Simulation summary

bare Si(100), with buckled dimers (p(2×2)) versus amorphous Si3N4 with 4.3 NH2 and 4.3 NH per nm², initial uptake of GeH4 with no inhibitor, precursor at 10 Pa / transition-state theory on r2SCAN+rVV10 (no better than guessing on published processes) (remark: this method missed its lab check on sticking probabilities; first steps on ideal surfaces, not a film's selectivity; one patch of a glass that a learned potential made; the limits are for a further step that takes 1 s or no time; the slab has a lower form; this approach missed its lab check on selectivity; uptake on bare Si may be too low) / lower bound of the common logarithm of the bare Si to Si3N4 uptake-rate ratio at T = 400 °C: 6.8 / lower bound of the common logarithm of the bare Si to Si3N4 uptake-rate ratio at T = 500 °C: 5.9 / lower bound of the common logarithm of the bare Si to Si3N4 uptake-rate ratio at T = 600 °C: 4.9 / upper bound on log10 of the ratio of the uptake rate on bare Si to that on Si3N4 at 400 °C: 13.7 / upper bound on log10 of the ratio of the uptake rate on bare Si to that on Si3N4 at 500 °C: 12.0 / upper bound on log10 of the ratio of the uptake rate on bare Si to that on Si3N4 at 600 °C: 10.5